Computed values

monoclinic BiVO4(010) covered by CdO(100)
functional: r2SCAN+rVV10 with HSE06 band edges
barrier height for holes going from the film to the substrate: 0.957 eV
barrier height for electrons going from the substrate to the film: -1.30 eV